Compound & Case & Method & Remark & +1/-1 trap level above the valence band edge of 4H-SiC [eV] \\
\hline
H_i near the SiO$_2$/4H-SiC(0001) and (000-1) interfaces (structure model 3) & interface 1, SiO$_2$ against the Si face ((0001)) of 4H-SiC, 4.9 Å into the 4H-SiC, bonded to 1 C and 1 Si when charged +1, to 3 Si when charged -1 & DFT-r2SCAN & one site in one model; the same calculation in HSE06 missed its lab check & 1.43 \\